With PBEsol, we obtain for FePt2Au (space group R-3m) an isotropic aggregate VP of 4.149 km/s, a transverse sound velocity vt of the polycrystalline aggregate of 1.904 km/s and a Debye temperature from elastic constants of 260.1 K.

With r²SCAN, we obtain for Li2HCl (space group R-3m) a calculated electronic band gap of 4.7 eV.

With mBEEF, we obtain for a neutral H interstitial in Ti3TaC2N2 (space group R-3m) (32-atom cell, from the pure elements) (remark: doubtful: it includes the strain energy of another functional's geometry) a defect formation energy of 1.9 eV.

With MACE-MPA-0 (machine-learned potential), we obtain for the (1 1 0) face of Zr-Pd-Al compound Zr2PdAl (space group P4/mmm) (8.5 Å film) an E_surf of 1.6 J/m2.

Calculations on the Sr-Ag-Al-Sn compound Sr2Ag3AlSn4 (space group P-4m2) with PBEsol yield a mean atomic volume of 25 Å³ per atom.

Calculations on the (10-11) face of Ca-Zn-Bi compound CaZn2Bi2 (space group P-3m1) (3.5 Å film) with vdW-DF3-opt1 (remark: doubtful: it includes the strain energy of another functional's geometry) yield an E_surf of 0.5 J/m2.

With HSE06, we obtain for the Ni-Pt-Pd-Al compound Ni3Pt5Pd6Al2 (space group C2) (remark: doubtful: it includes the strain energy of another functional's geometry) a Pt4Pd3Al–Ni4Pd3Al mixing energy (I4/mmm endmembers as reference) of -83.38 meV per atom.

Calculations on the (10-10) face of Ta-Ir-Co compound TaIrCo (space group P63/mmc) (3.7 Å film) with PBEsol yield an E_surf of 2.8 J/m2.